r²SCAN+rVV10 gives Li3Ba2CdBi4 [P-4m2] a plasma frequency of 4.45 eV, a rms Fermi velocity of 16.0 ×10⁵ m/s, a resistivity times mean free path of 39.6 ×10⁻¹⁶ Ω m², a lowest plasma frequency of 0.16 eV, a highest plasma frequency of 5.45 eV and a resistivity times mean free path along best axis of 26.4 ×10⁻¹⁶ Ω m².
r²SCAN predicts that Ni4CuZn3 [R-3m] has an interband ε2 (0.5 eV) of 48, an interband ε2 (0.75 eV) of 36, an interband ε2 (1 eV) of 26, an interband ε2 (1.25 eV) of 31, an interband ε2 (1.5 eV) of 25 and an interband ε2 (2 eV) of 14.
r²SCAN predicts that Sc2ZnAl9 [P4/mmm] has an interband ε2 (3 eV) of 19 and an interband ε2 (5 eV) of 6.1.
r²SCAN predicts that RbTl(SO4)2 [R32] has a volume of 15 Å³/atom.